tetragonal CuZrBa in P4/nmm, #129 was studied in HISS+SOC, where its mean atomic volume equals 28.4 Å3/atom. monoclinic GaInScYN4 in Pm, #6 was studied in PET-MAD-S 1.6 (machine-learned potential), where its B_0 equals 136 GPa. monoclinic Ca3SrCl4Br4 in Cm, #8 was studied in HSE06, where its calculated energy gap equals 6.19 eV. Within PET-OMat-S (machine-learned potential), Mn2Bi in P4/nmm (remark: not the ground state) is found to have a lowest Γ-point phonon frequency excluding acoustic modes (imaginary reported as negative) of 57.50 cm^-1. HfZrSe3Te in P3m1 was studied in rVV10, where its lowest Γ-point phonon frequency excluding acoustic modes (imaginary reported as negative) equals 23.04 cm^-1. Within HSE12s, monoclinic GaNaSe2O8 in C2/m, #12 is found to have a B_0 of 38 GPa. Within HSE06, orthorhombic IrTiGeSi in Cmmm, #65 (fixed RuIrGeSi cell) is found to have a calculated energy gap of 0.00 eV. Y3ZnHgIn in I4/mmm was studied in r2SCAN+SOC, where its calculated energy gap equals 0.00 eV. Within r2SCAN, rhombohedral Sc4Ba3O9 in R-3, #148 is found to have a unit cell dimension a of 5.791 angstrom, a lattice parameter c of 23.81 angstrom, a ρ of 5.302 g/cc, an average nearest-neighbor distance ⟨d_NN⟩ of 2.195 angstrom, a smallest first-neighbour distance of scandium of 2.065 angstrom and a maximum first-shell bond length around scandium of 2.244 angstrom. Within PBEsol, CaB2Se4 in Cccm is found to have an electron band mass of 0.49 m_0. trigonal Sn2HfO6 in P-31m, #162 (uniaxial strain ∥ [0001]: +1.2%) was studied in PBEsol, where its static ε_r equals 17.7. Within r2SCAN+rVV10, Al2CO in P-4m2 (remark: doubtful: it includes the strain energy of another functional's geometry) is found to have a heat of formation of -1.48 eV per atom.